First-principles data

bare Mo(110), surface Mo atom (bonded to 10 Mo, and to O of the adsorbate; 0.1 Å above the adsorbate-free surface's top heavy atom) beside intact adsorbed NO, coverage 0.89 per nm² | r2SCAN ΔSCF on r2SCAN+rVV10 geometries | Mo 3d5/2 core-electron binding energy (CEBE) from EF on a scale anchored to one measured line: 227.83 eV | ΔBE(Mo 3d5/2) vs. the substrate peak: -0.07 eV | initial-state part of BE(Mo 3d5/2) − BE(substrate Mo 3d5/2): 0.08 eV | Mo 3d5/2 XPS shift due to final-state effects, measured from the substrate's own peak: -0.15 eV